At the r2SCAN+rVV10 level, a surface N atom (bonded to 5 Ta, and to Zr of the adsorbate; 0.6 Å below the adsorbate-free surface's top heavy atom) beside intact adsorbed ZrCl4 on distorted, bare (100) slab of cubic TaN (adsorbate coverage of 0.65 per nm²) (remark: the thin slab distorts; the surface is metastable, as it has a lower form) shows a shortest bond length N-Ta of 2.19 Å, a longest bond length N-Ta of 2.27 Å and a bond length N-Zr (to the adsorbate) of 2.17 Å.